First-principles data

| Crystal | Space group | Case | Theory | Volume [Å³ per atom] |
|---|---|---|---|---|
| H10Y7Zn2 | I4/mmm, No. 139 | - | DFT (r2SCAN) | 14 |
| Cl6Fe2Ni | C2/m, No. 12 | - | r2SCAN+U+rVV10 | 21 |
| Al2CFe2Y | P4/mmm, No. 123 | - | DFT (PBEsol) | 13 |
| Cl7PrZr | P21, No. 4 | - | r2SCAN+rVV10 | 27 |
| F5PZn4 | P2, No. 3 | - | r2SCAN+rVV10 | 13 |
| Ni2O5Rh2 | P1, No. 1 | - | r2SCAN+U | 10 |
| MnPo2 | R-3m, No. 166 | - | r2SCAN+rVV10 | 29 |
| Pt2MoO7 | P-1 | - | DFT (r2SCAN) | 11 |
| Ga2S5Si | P42/m, No. 84 | - | r2SCAN+rVV10 | 22 |
| CeMgScN3 | Imm2 | - | DFT (r2SCAN) | 13 |
| MoSn2Ti5 | P-4m2, No. 115 | - | DFT (PBEsol) | 17 |
| Hf2PtSi2 | P21/m, No. 11 | spin polarization neglected | DFT (r2SCAN) | 16 |
| AgCaSe2 | P21/c, No. 14 | - | DFT (r2SCAN) | 23 |
| Ga2Hf2N | Pmmn, No. 59 | - | DFT (r2SCAN) | 15 |
| B2MgO4 | C2/c, No. 15 | - | DFT (r2SCAN) | 8 |
| Au3Ba4Ra2Sb3 | Amm2, No. 38 | - | r2SCAN+rVV10 | 37 |
| Li2N6Ti3V | Pm, No. 6 | - | DFT (r2SCAN) | 11 |
| As4Co3Ga4MnO12Sr8 | P-42m, No. 111 | - | DFT (r2SCAN) | 15 |
| Ag2HfO5Ti | P1, No. 1 | - | DFT (r2SCAN) | 14 |
| Al2CoMn | Fm-3m, No. 225 | spin polarization neglected | DFT (r2SCAN) | 12 |
| AlNi2Si | Fm-3m, No. 225 | - | DFT (r2SCAN) | 11 |
| BiC2CuO6 | Pbcn, No. 60 | - | r2SCAN+rVV10 | 11 |
| orthorhombic NiO3Y | - | - | DFT (r2SCAN) | 11 |
| In2O3W | P21/c, No. 14 | - | DFT (r2SCAN) | 17 |
| Ni2Se3 | Pmmn, No. 59 | - | r2SCAN+rVV10 | 21 |
| ZnCo2MnO4 | Pmc21 | - | r2SCAN+U | 12 |
| MoO6Sn3 | P21/c, No. 14 | - | r2SCAN+rVV10 | 15 |
| FeGa2O12Ru3 | Cmm2, No. 35 | - | hybrid DFT (HSE06) | 10 |
| rocksaline MgN2W | - | - | DFT (r2SCAN) | 10 |
| Sc2SbTe5 | C2/m | - | r2SCAN+rVV10 | 32 |
| Cr3WO6 | R3 | - | r2SCAN+U | 10 |
| InPtS4 | P-1, No. 2 | - | r2SCAN+rVV10 | 22 |